{"formula": "Au3Sn6BiSb2", "sg": "C2/m", "xc": "optB86b-vdW", "remark": "doubtful: it includes the strain energy of another functional's geometry", "energy of mixing from AuSn2Sb and AuSn2Bi in the R-3m structure [meV/atom]": 0.757}
{"formula": "InPrSe2", "sg": "Amm2", "xc": "r²SCAN", "formation energy [eV/atom]": -1.62}
{"formula": "Li7O2I3", "sg": "I4/mmm", "xc": "r²SCAN", "volume [Å³/atom]": 16.7}
{"formula": "Hg2MgCl6", "sg": "C2/m", "xc": "HSE06+D3(BJ)", "remark": "without LO-TO splitting", "highest zone-center phonon frequency [cm-1]": 296}
{"formula": "CdCaK2Sb2", "sg": "P-4m2", "case": "uniaxially strained by +1.2% along [100]", "xc": "HSE06", "lowest optical phonon at the zone centre (negative if imaginary) [cm⁻¹]": 71.49}
{"formula": "ZrHf3CN3", "sg": "Pm-3m", "case": "+1.6% biaxial strain in (110), no Poisson relaxation", "xc": "r²SCAN", "lowest optical phonon at the zone centre (negative if imaginary) [cm⁻¹]": 141.6}
{"formula": "NiAs-type CrTe", "sg": "P63/mmc", "xc": "PBEsol", "remark": "without LO-TO splitting", "highest zone-center phonon frequency [cm-1]": 227}
{"formula": "Cd5S2SeTe2", "sg": "R3m", "xc": "B3PW91", "calculated band gap [eV]": 1.16}
{"formula": "RuWNbC3", "sg": "Cm", "xc": "HSE06", "remark": "doubtful: it includes the strain energy of another functional's geometry", "formation energy [eV/atom]": -0.04}
{"formula": "Sb3Al3N2As4", "sg": "P3m1", "xc": "r²SCAN", "formation energy [eV/atom]": 0.01}
{"formula": "Co2LaSi2", "sg": "Fmmm", "xc": "HSE06", "density of states within about 0.4 eV of the Fermi level [states/eV per atom]": 0.294, "highest zone-centre vibration of the computed cell [cm⁻¹]": 389.0}
{"formula": "AuIn2", "sg": "I4/mcm", "xc": "PBEsol", "density of states within about 0.2 eV of the Fermi level [states/eV per atom]": 0.365, "Drude plasma energy (mean over directions) [eV]": 6.939, "Drude plasma energy (in the basal plane) [eV]": 7.117, "Drude plasma energy (along c) [eV]": 6.571, "resistivity times mean free path, ρλ (mean over directions) [10⁻¹⁶ Ω m²]": 11.69, "resistivity times mean free path, ρλ (in the basal plane) [10⁻¹⁶ Ω m²]": 11.38}
{"formula": "Zn2NaRbP2", "sg": "P-3m1", "xc": "RPA@r2SCAN", "formation energy [eV/atom]": -0.55}
{"formula": "In3BiSe6", "sg": "Pm", "xc": "rVV10", "lowest optical phonon at the zone centre (negative if imaginary) [cm⁻¹]": 30.25}
{"formula": "HgZn5O6", "sg": "C2/m", "xc": "BEEF-vdW", "formation energy [eV/atom]": -1.08}
{"formula": "ordered ScGa0.5Al1.5", "sg": "R-3m", "xc": "HSE03+SOC", "calculated band gap [eV]": 0.00}